Q: What does DFT-r2SCAN give for a self-trapped hole in Mg2Al4Si5O18 (Cccm)?
A: The trapping energy E<sub>trap</sub> is 0.89 eV, the E<sub>t</sub> − E<sub>v</sub> is 2.36 eV, the lattice distortion energy is 1.47 eV and the hopping barrier is 0.42 eV.

Q: What does r²SCAN+rVV10 give for a small electron polaron in C<sub>20</sub>H<sub>10</sub>BF<sub>2</sub>N<sub>3</sub>S<sub>4</sub> (No. 2)?
A: The trapping energy E<sub>trap</sub> is 0.16 eV, the energy level below the conduction band minimum is 0.38 eV and the lattice distortion energy is 0.22 eV.

Task: estimate the DFT-r2SCAN result for a self-trapped electron in CaB4S7 (Pmn21).
Answer: trapping energy E<sub>trap</sub> 0.11 eV, energy level below the conduction band minimum 1.47 eV and lattice distortion energy 1.36 eV

Q: What does DFT-r2SCAN give for a self-trapped electron in Ba3Y2O6 (I4/mmm) (remark: no self-trapped carrier was found)?
A: The trapping energy E<sub>trap</sub> is 0.00 eV.

Q: What does DFT-r2SCAN give for a small electron polaron in zircon LuVO<sub>4</sub>?
A: The trapping energy E<sub>trap</sub> is 0.24 eV, the energy level below the conduction band minimum is 1.09 eV, the lattice distortion energy is 0.85 eV and the hopping barrier is 0.24 eV.